Computed values

HSE06 ΔSCF on r²SCAN geometries gives a Zn atom (with a share of the trapped electrons; neighbours O at 1.92, 1.99 and 2.13 Å; nearest metal Zn at 2.39 Å; 1.83 Å from the defect) at an O vacancy with one H 3.9 Å away (charge -1; as H on metal; the missing O was bonded to 1 In and 3 Zn; the metals nearest to the vacant site are Zn at 1.5 Å, Zn at 1.7 Å, Zn at 1.8 Å, Zn at 2.6 Å and Zn at 2.9 Å) in amorphous oxide of In and Zn in the atomic ratio 1:3 (remark: not checked against measurements; a learned potential made the glass; metals trap two of the electrons, and in HSE06 such forms are almost never as stable as charge +1; without the cell's charged background, about 0.2 eV higher per unit of positive charge) a Zn 2p core-level binding energy shift relative to the Zn average in the defect-free film of 0.25 eV. HSE06 ΔSCF on r²SCAN geometries gives a Zn atom (neighbours O at 1.83, 1.85 and 1.94 Å; nearest metal Zn at 2.86 Å; 2.7 Å from the defect) at an O vacancy (charge +2; the missing O was bonded to 1 Ga and 3 Zn; nearest metals Zn at 2.3 Å, Zn at 2.4 Å, Zn at 2.7 Å, Ga at 3.0 Å and Ga at 3.5 Å) in amorphous oxide of Ga and Zn in the atomic ratio 1:2 (remark: not checked against measurements; a learned potential made the glass; without the cell's charged background, about 0.2 eV higher per unit of positive charge) a Zn 2p core-level binding energy shift relative to the Zn average in the defect-free film of 0.87 eV. HSE06 ΔSCF on r²SCAN geometries gives a Zn atom (with a share of the trapped electrons; neighbours O at 1.94, 1.94 and 2.03 Å; nearest metal Ga at 2.36 Å; 5.75 Å from the defect) at interstitial H (charge -1; as a hydroxyl; nearest metals Ga at 2.4 Å, Zn at 2.5 Å, Zn at 2.5 Å, Ga at 2.8 Å and Ga at 3.0 Å) in amorphous oxide of Ga and Zn in the atomic ratio 1:1 (remark: not checked against measurements; a learned potential made the glass; metals trap two of the electrons; without the cell's charged background, about 0.2 eV higher per unit of positive charge) a Zn 2p core-level binding energy shift relative to the Zn average in the defect-free film of -0.76 eV. LAK ΔSCF on r²SCAN geometries predicts that a Zn atom (with a share of the trapped electrons; neighbours O at 1.97, 1.98 and 2.06 Å; nearest metal In at 2.60 Å; 1.74 Å from the defect) at an O vacancy (charge 0; the missing O was bonded to 1 In and 2 Zn; nearest metals In at 1.3 Å, Zn at 1.7 Å, Zn at 2.7 Å, Zn at 2.8 Å and Zn at 3.2 Å) in amorphous mixed oxide of indium, gallium and zinc in the atomic proportions 5:1:6 (remark: not checked against measurements; a learned potential made the glass; includes a lasting rearrangement of the glass) has a Zn 2p core-level binding energy shift relative to the Zn average in the defect-free film of 0.11 eV. r²SCAN ΔSCF gives a Zn atom (with a share of the trapped electrons; neighbours O at 1.97, 2.06 and 2.17 Å; nearest metal Zn at 2.51 Å; 3.75 Å from the defect) at interstitial H (charge -1; as a hydroxyl; nearest metals Zn at 2.3 Å, Zn at 2.3 Å, Zn at 2.6 Å, Zn at 2.7 Å and In at 2.8 Å) in amorphous In-Ga-Zn oxide (In:Ga:Zn = 1:3:6) (remark: not checked against measurements; a learned potential made the glass; metals trap two of the electrons, and in HSE06 such forms are almost never as stable as charge +1; without the cell's charged background, about 0.2 eV higher per unit of positive charge) a Zn 2p core-level binding energy shift relative to the Zn average in the defect-free film of 0.31 eV. r²SCAN ΔSCF gives a Zn atom (with a share of the trapped electrons; neighbours O at 1.95, 1.96 and 2.01 Å; nearest metal In at 2.65 Å; 2.09 Å from the defect) at an O vacancy (charge 0; the missing O was bonded to 2 In and 2 Zn; nearest metals In at 1.7 Å, Zn at 2.1 Å, Zn at 2.4 Å, In at 2.6 Å and Zn at 3.2 Å) in amorphous oxide of In and Zn in the atomic ratio 1:2 (remark: not checked against measurements; a learned potential made the glass; it may ionize in a larger cell) a Zn 2p core-level binding energy shift relative to the Zn average in the defect-free film of -0.17 eV.